Computed values

Within r2SCAN ΔSCF on r2SCAN+rVV10 geometries, a C atom (in C2H5OSb; bonded to 3 H and C) of the adsorbed product of the step O-H* + O-Sb(OEt)2* → (O)2Sb(OEt)* + EtOH (earlier: Sb(OEt)3 binds at O-H and loses OEt as EtOH) on OH-terminated amorphous SiO₂ (4.1 OH nm⁻²) (surface coverage 0.69 nm⁻²) (remark: not checked against measurements; one small patch, and a learned potential made the glass; the surface is metastable, as it has a lower form; the product may have lower forms) is found to have an initial-state part of the C 1s shift (relative to C bonded to 3 H and C in gaseous Sb(OEt)3) of 0.26 eV.